DFT results

| Formula | Symmetry | Theory | Result |
|---|---|---|---|
| EuMnBi2 | I4/mmm | r²SCAN+rVV10 | states at the Fermi level per eV per atom of its element (Eu 5d) 0.034; states at the Fermi level per eV per atom of its element (Eu 4f) 0.69; states at the Fermi level per eV per atom of its element (Mn 3d) 0.026; states at the Fermi level per eV per atom of its element (Bi 6s) 0.003; states at the Fermi level per eV per atom of its element (Bi 6p) 0.042 |
| La6PdGa3 | Pnnm | r2SCAN meta-GGA | states at the Fermi level per eV per atom of its element (La 5d) 0.81; states at the Fermi level per eV per atom of its element (La 4f) 0.12; states at the Fermi level per eV per atom of its element (Pd 4d) 0.10; states at the Fermi level per eV per atom of its element (Ga 4s) 0.017; states at the Fermi level per eV per atom of its element (Ga 4p) 0.64 |
| YbMgSi | Pnma | r2SCAN meta-GGA | states at the Fermi level per eV per atom of its element (Yb 5d) 0.23; states at the Fermi level per eV per atom of its element (Yb 4f) 1.76; states at the Fermi level per eV per atom of its element (Si 3p) 0.14 |
| FeCr2Te4 | C2/m | r2SCAN meta-GGA | states at the Fermi level per eV per atom of its element (Fe 3d) 1.13; states at the Fermi level per eV per atom of its element (Cr 3d) 0.16; states at the Fermi level per eV per atom of its element (Te 5s) 0.008; states at the Fermi level per eV per atom of its element (Te 5p) 0.13 |